Calculations on Cs2AgAuH6 (space group I4/mmm) with DFT-r2SCAN yield a volume of 18.8 Å³/atom.
With DFT-r2SCAN, we obtain for Li2PtP2 (space group P4/mbm) a nearest neighbours (P–P) of 2.20 Å, a nearest neighbours (Pt–P) of 2.34 Å and a nearest neighbours (Li–P) of 2.65 Å.
In experiments on Mg(H2PO2)2(H2O)6 (I41/acd), the density is 1.56 g/cm³. Calculations on Mg(H2PO2)2·6H2O (space group P42/nmc) with r²SCAN+rVV10 yield a density of 1.65 g/cm³.
With r²SCAN+U, we obtain for Tl2Co(SO4)2·6H2O Tutton salt a field gradient Vzz (Tl) of -3.64 ×10²¹ V/m², a field gradient's asymmetry (Tl) of 0.59, a field gradient Vzz (Co) of 10.2 ×10²¹ V/m², a field gradient's asymmetry (Co) of 0.77, a quadrupole coupling size (Co) of 104 MHz and a highest NQR line (Co) of 20.8 MHz.